Simulation summary

compound, space group, system, theory, remark, defect formation energy [eV]
B1 lead monoselenide, -, "neutral F at an interstitial site (F_i), in the lead-rich limit, using a cell of 32 atoms", GGA-PBEsol, doubtful: it includes the strain energy of another functional's geometry, -2.0
MoAsI, "P63mc, hexagonal", "neutral antisite I on the As sublattice (I_As), 24-atom cell, μi = μi(pure element)", DFT-LDA, doubtful: it includes the strain energy of another functional's geometry, -0.2
Ga4Al3As7, "Cm, monoclinic", "neutral As vacancy (V_As) (site 7 of 7), 28-atom cell, μi = μi(pure element)", DFT-LDA, -, 3.3
Ta2Mo2SSe7, "P3m1, trigonal", "neutral Mo vacancy (V_Mo) (site 2 of 2), 36-atom cell, μi = μi(pure element)", r2SCAN+D3(BJ), -, 5.7
HfZrCN, "R3m, rhombohedral", "neutral C self-interstitial (C_i), 28-atom cell, μi = μi(pure element)", GGA-PBE, doubtful: it includes the strain energy of another functional's geometry, 4.8
ordered Ge0.75Si0.25, "P-1, triclinic", "neutral antisite Si on the Ge sublattice (Si_Ge) (next to 2 Ge and 2 Si), in the silicon-rich limit, using a cell of 32 atoms", PET-OMAD-S (machine-learned potential), -, 0.0
Hf5SiN8, "F-43m, cubic", "neutral Hf vacancy (V_Hf) (4-fold site), 28-atom cell, μi = μi(pure element)", GGA-PBE, -, 11.9
Mg2Zn3SeTe4, "Cm, monoclinic", "neutral Mg vacancy (V_Mg) (next to 4 Te), 30-atom cell, μi = μi(pure element)", PBE+D3(BJ), doubtful: it includes the strain energy of another functional's geometry, 3.5